First-principles data

compound; space group; method; lowest direct exciton binding energy [eV]; 589 nm refractive index with excitonic contributions included
NbSbO5; P4/nmm, No. 129; HSE06+BSE; 0.541; 2.128